Within PBEsol on HSE06 geometries, V_Hf in ordered Hf0.5Zr0.5O2 (space group Pc, No. 7) (polar orthorhombic phase, Hf and Zr in alternate (001) planes, charge -1, spin 1/2, about C1 symmetry, nucleus: Zr with 7 O at 1.98 to 2.29 Å, 4.63 Å from the atom with the most spin) (remark: the state is in doubt) is found to have a quadrupolar coupling constant of ⁹¹Zr of 27.1 MHz and a Voronoi atomic spin population ρ of 0.001 electrons.
Within r2SCAN on HSE06 geometries, C on O's site next to a vacancy of O in monoclinic ZrO2 (space group P21/c) (charge +1, spin 1/2, on the O site with 4 Zr at a mean 2.21 Å and the O site with 3 Zr at a mean 2.09 Å, about C1 symmetry, nucleus: Zr with 5 O at 2.05 to 2.18 Å and 1 C at 2.18 Å, 2.18 Å from the atom with the most spin) (remark: this charge is never the stable one) is found to have a quadrupolar coupling constant of ⁹¹Zr of -41.0 MHz and a Voronoi atomic spin population ρ of 0.025 electrons.